With r2SCAN, we obtain for Sc₂MgAg₆ (space group C2/m, No. 12) an energy of formation of -0.20 eV/atom.

With r2SCAN shifted to the HSE06 gap, we obtain for Ga₂GeSe (space group I4̄2d, No. 122) a theoretical onset above band gap of 0.05 eV, an onset of direct absorption at 10 per μm of 2.18 eV, a direct absorption at 589 nm of 8.5 per μm and an efficiency of an ideal solar cell 0.5 μm thick by direct absorption of 30.5 %.

With r2SCAN, we obtain for Ca₂MnS₃ (space group Pnma, No. 62) an electrons per atom (filled shells, Mn 3d) of 5.4, a band centre from the valence band top (filled shells, Mn 3d) of -2.36 eV, an electrons per atom (filled shells, S 3p) of 5.3 and a band centre from the valence band top (filled shells, S 3p) of -2.42 eV.

Calculations on YCu₃Zn₂ (space group P6/mmm, No. 191) with r2SCAN yield a volume of 15.3 Å³/atom.

Calculations on ZnMnO3 (space group Pnma) with r2SCAN+U yield a site moments (Mn) of 2.64 μB.

Calculations on TiTa2Nb (space group P4/mmm) with r2SCAN yield a field gradient Vzz (Ti) of 0.57 ×10²¹ V/m², a field gradient's asymmetry (Ti) of 0.60, a quadrupole coupling size (Ti) of 3.43 MHz, a highest NQR line (Ti) of 0.707 MHz, a field gradient Vzz (Ta) of -9.27 ×10²¹ V/m² and a field gradient's asymmetry (Ta) of 0.61.

With r2SCAN, we obtain for Ag₂NiO₂ (space group C2/m, No. 12) a mean spins with what they induce (Ni) of 0.94 μB.

With r2SCAN+rVV10, we obtain for Ba₂ZnBi₂ (space group Ibam, No. 72) a shear modulus of 17.8 GPa, a Young's modulus of 45.2 GPa, a Poisson ratio of 0.27, a density of 6.76 g/cm³, a hydrostatic bulk modulus of 33.0 GPa and a universal anisotropy index of 0.75.

Calculations on Mg₂Ni₃Rh (space group R3̄m, No. 166) with r2SCAN yield a mean Bader basin volume (Mg) of 5.7 Å³, a mean Bader basin volume (Ni) of 15.7 Å³ and a mean Bader basin volume (Rh) of 22.7 Å³.

Calculations on HgTc₂O₈ (space group P3̄m1, No. 164) with HSE06 yield a theoretical least direct gap of 4.62 eV, a theoretical band gap with spin-orbit coupling of 4.33 eV and a theoretical least direct gap with spin-orbit coupling of 4.52 eV.

With r2SCAN+rVV10, we obtain for SrInBi₄ (space group Cmcm, No. 63) a unscreened plasma energy of free electrons of 4.43 eV, a least unscreened plasma energy over polarisations of 3.84 eV, a lowest plasmon of 12.22 eV, a plasmonic quality −ε1/ε2 at 633 nm of 0.84, a sunlight absorbed by an opaque piece of 26 % and a daylight through a 10 nm film of 23 %.

With r2SCAN, we obtain for Ba₅In₂Sn₅ (space group C2/m, No. 12) a states at Fermi level with spin-orbit coupling of 0.19 per eV per atom.

With r2SCAN shifted to the HSE06 gap with spin–orbit coupling, we obtain for BiCdS₂Br (space group C2/m, No. 12) a refractive index at long wavelengths of 2.81, an electronic permittivity of 7.87, a refractive index at 589 nm of 3.20, a birefringence at long wavelengths of 0.324, a birefringence at 589 nm of 0.549 and an onset of direct absorption at 1 per μm of 2.42 eV.

Calculations on RbLuPo₂ (space group R3̄m, No. 166) with r2SCAN+rVV10 yield an energy above hull of 0.0 meV/atom, a cohesive energy of 3.86 eV/atom, a density of 7.41 g/cm³ and a formation energy with spin-orbit coupling of -1.176 eV/atom.

With r2SCAN, we obtain for γ-calcium metaphosphate a r2SCAN gap without the coupling of 6.49 eV.

Calculations on Y₃AuIn₃Ge₂ (space group P6̄2m, No. 189) with r2SCAN yield a unscreened plasma energy of free electrons of 3.43 eV, a least unscreened plasma energy over polarisations of 2.97 eV, a lowest plasmon of 13.53 eV, a sunlight absorbed by an opaque piece of 43 %, a daylight through a 10 nm film of 18 % and a width of hyperbolic range of 0.00 eV.